Computed values

According to r²SCAN+rVV10 with HSE06 band edges, Tm (10$\bar{1}$1) (P6$_{3}$/mmc) on Ca$_{4}$Bi$_{2}$O (001) (I4/mmm) (remark: this method failed a lab check: a barrier's change between two metals on one substrate; 4f levels left out) has an electron barrier of -0.03 eV and a hole barrier of 0.95 eV.